{"compound": "L12 PtCo3", "system": "-1.6% biaxial strain in the (110) plane", "method": "TM", "net magnetic moment μ [Bohr magnetons per atom]": 1.40}
{"compound": "Mn2Ni2Au", "space_group": "P4/mbm", "method": "GGA-PBEsol", "net magnetic moment μ [Bohr magnetons per atom]": 1.51}
{"compound": "CsKMnCl4Br2", "space_group": "I-4m2", "method": "GGA-PBEsol", "net magnetic moment μ [Bohr magnetons per atom]": 0.33}
{"compound": "La2CrIr3P4", "space_group": "P-4m2", "method": "LDA+SOC", "net magnetic moment μ [Bohr magnetons per atom]": 0.24}
{"compound": "NdPd2Pb2", "space_group": "I4/mmm", "method": "PBEsol+SOC", "remark": "not the ground state", "net magnetic moment μ [Bohr magnetons per atom]": 0.73}
{"compound": "Fe2AgGa3", "space_group": "P4/mmm", "method": "HSE03", "remark": "doubtful: it relaxed to a cell whose proportions differ from the given one's by over 8%", "net magnetic moment μ [Bohr magnetons per atom]": 0.84}
{"compound": "SrMnIn3", "space_group": "Pm-3m", "system": "+2% uniaxial strain along [001]", "method": "r²SCAN", "net magnetic moment μ [Bohr magnetons per atom]": 0.00}
{"compound": "MgRh4CoGa2", "space_group": "P4/mmm", "system": "+1.2% shear strain between [001] and [110]", "method": "r²SCAN", "net magnetic moment μ [Bohr magnetons per atom]": 0.42}
{"compound": "spinel GeFe2O4", "system": "-3% biaxial strain in the (111) plane, other dimensions held", "method": "r²SCAN", "net magnetic moment μ [Bohr magnetons per atom]": 1.14}
{"compound": "Fe2WCSn", "space_group": "P4/mmm", "system": "on the lattice of Fe2CrCSn", "method": "LDA", "net magnetic moment μ [Bohr magnetons per atom]": 0.66}
{"compound": "V4FeTe4", "space_group": "I4/m", "method": "mBEEF", "net magnetic moment μ [Bohr magnetons per atom]": 0.22}
{"compound": "WMn2Ni", "space_group": "P4/mmm", "method": "PBEsol+SOC", "net magnetic moment μ [Bohr magnetons per atom]": 0.36}
{"compound": "KCoBr3", "space_group": "P6_3/mmc", "system": "spins alternating (0001) planes", "method": "GGA-PBEsol", "net magnetic moment μ [Bohr magnetons per atom]": 0.00}
{"compound": "VSn2PtSe8", "space_group": "P3m1", "system": "+1.6% uniaxial strain along [0001], other dimensions held", "method": "rVV10", "net magnetic moment μ [Bohr magnetons per atom]": 0.10}
{"compound": "ordered VRhAs0.75P0.25", "space_group": "Pm", "system": "on the lattice of Nb4Rh4As3P", "method": "GGA-PBEsol", "net magnetic moment μ [Bohr magnetons per atom]": 0.32}
{"compound": "Cu2CoI4", "space_group": "Fmm2", "method": "GGA-PBEsol", "net magnetic moment μ [Bohr magnetons per atom]": 0.00}
{"compound": "2H-VTe2", "method": "r²SCAN", "net magnetic moment μ [Bohr magnetons per atom]": 0.33}
{"compound": "V4SiSe8", "space_group": "F-43m", "method": "optB86b-vdW", "net magnetic moment μ [Bohr magnetons per atom]": 0.51}
{"compound": "Mn4CoPtNi4", "space_group": "P4/m", "system": "+3% biaxial strain in the (001) plane", "method": "LDA", "remark": "not the ground state", "net magnetic moment μ [Bohr magnetons per atom]": 1.58}
{"compound": "C10H24N2NiO6", "space_group": "C2", "method": "HSE06", "net magnetic moment μ [Bohr magnetons per atom]": 0.05}
{"compound": "Ce2Ir3PdSi4", "space_group": "P-4m2", "method": "HSEsol", "net magnetic moment μ [Bohr magnetons per atom]": 0.19}
{"compound": "ErZrCo2", "space_group": "Fm-3m", "method": "PBEsol+U", "remark": "doubtful: the run may have ended in a false, metastable or unconverged electronic or spin state", "net magnetic moment μ [Bohr magnetons per atom]": 0.99}
{"compound": "Sr2OsBiO6", "space_group": "R-3", "system": "on the lattice of Ba2OsBiO6", "method": "GGA-PBEsol", "net magnetic moment μ [Bohr magnetons per atom]": 0.30}
{"compound": "VGa4", "space_group": "Im-3m", "method": "r²SCAN", "net magnetic moment μ [Bohr magnetons per atom]": 0.17}
{"compound": "Fe4Cd3Ge", "space_group": "P4/mmm", "system": "on the lattice of Fe4Al3Ge", "method": "GGA-PBEsol", "net magnetic moment μ [Bohr magnetons per atom]": 0.61}
{"compound": "CrPt5", "space_group": "Pm", "system": "+2.4% uniaxial strain along [010]", "method": "GGA-PBEsol", "net magnetic moment μ [Bohr magnetons per atom]": 0.00}
{"compound": "Fe3CoPt2", "space_group": "P2/m", "system": "-3.6% biaxial strain in the (010) plane", "method": "LDA", "net magnetic moment μ [Bohr magnetons per atom]": 1.77}
{"compound": "Ni4Au3", "space_group": "I4/mmm", "system": "spins ferromagnetic", "method": "r²SCAN", "net magnetic moment μ [Bohr magnetons per atom]": 0.39}
{"compound": "TiPt3Se6Te2", "space_group": "P3m1", "method": "rev-vdW-DF2", "net magnetic moment μ [Bohr magnetons per atom]": 0.01}
{"compound": "Co3PdNi2", "space_group": "P3m1", "method": "N12", "net magnetic moment μ [Bohr magnetons per atom]": 1.05}
{"compound": "CrAs2", "space_group": "Pnn2", "system": "at 10 GPa", "method": "r²SCAN", "net magnetic moment μ [Bohr magnetons per atom]": 0.00}
{"compound": "Fe5PdNi6", "space_group": "Cmmm", "method": "LDA", "net magnetic moment μ [Bohr magnetons per atom]": 1.44}